Calculations on Sn2PbSi (space group R3m) (+1% uniaxial strain along [0001]) with r2SCAN yield a volume of 32.9 Å³/atom.